Simulation summary

Task: estimate the RPBE//rev-vdW-DF2 result for the surface step CH2CHCH* + O* → CHCHCH* + OH* on the (100) face of rhodium (remark: a lower path, on which other bonds change too, may exist).
Answer: activation energy relative to the separately adsorbed reactants 1.33 eV